Calculated properties

| formula | system | method | remark | ferroelectric switching barrier [meV per formula unit] | total energy change on polarization reversal with the dopant configuration frozen [meV per formula unit] | ferroelectric polarization Ps along c, half of the total reversal 2P_s [μC cm⁻²] |
|---|---|---|---|---|---|---|
| wurtzite GaN with Nd on 16.7% of the cation sites | stress-free, one quasi-random Ga40Nd8N48 cell, uniform polarization reversal through the layered hexagonal structure | r²SCAN+rVV10 | not checked against measurements | 397.0 | 7.5 | 120.4 |